DFT results

1. Sn4Ta4TeSe3 (I4mm), +2% biaxial strain in the (001) plane, other dimensions held: HSE06+D3(BJ) (remark: doubtful) elastic strain energy 9.265 meV per atom
2. Hf3ZrO8 (P-4m2), -2% biaxial strain in the (110) plane: MACE-MPA-0 (machine-learned potential) elastic strain energy 12.06 meV per atom, average in-plane normal stress (+ tensile, − compressive) -8.948 GPa
3. C4Cl4S3 (No. 2), +1.5% biaxial strain in (001), no Poisson relaxation: r2SCAN+D3(BJ) elastic strain energy 0.681 meV per atom, average in-plane normal stress (+ tensile, − compressive) 0.334 GPa
4. Cu6Sn (No. 166), +2.25% biaxial strain in (10-10), no Poisson relaxation: r²SCAN (remark: doubtful) elastic strain energy 11.54 meV per atom
5. TaNb3Mo3Al (No. 146), +1.5% biaxial strain in (11-20), no Poisson relaxation: MACE-MPA-0 (machine-learned potential) elastic strain energy 9.187 meV per atom, average in-plane normal stress (+ tensile, − compressive) 5.505 GPa
6. L12 Fe3Ga (No. 221), -2.25% axial strain in the [111] direction: PET-OMat-S (machine-learned potential) elastic strain energy 5.279 meV per atom, applied uniaxial stress (σ > 0 for tension) -6.301 GPa
7. Sc2GeO5 (No. 15), -1% axial strain in the [010] direction: r²SCAN elastic strain energy 0.752 meV per atom, applied uniaxial stress (σ > 0 for tension) -1.897 GPa
8. ordered Al0.5Ga0.5N (No. 156), +1.2% axial strain in the [0001] direction: MACE-MPA-0+D3(BJ) (machine-learned potential) elastic strain energy 1.741 meV per atom, applied uniaxial stress (σ > 0 for tension) 4.252 GPa